Simulation summary

bare Ta(110), surface Ta atom (bonded to H and 10 Ta, and to Si of the adsorbate; 0.1 Å above the adsorbate-free surface's top heavy atom) beside the adsorbed product of the step SiH4 → SiH3* + H*, coverage 0.81 per nm² by r2SCAN+rVV10 (remark: the product may have lower forms) -> bonded Ta–H distance 1.94 angstrom, smallest bonded Ta–Ta distance 2.75 angstrom, longest Ta–Ta bond length 3.41 angstrom, Ta(surface)-Si(adsorbate) bond distance 2.60 angstrom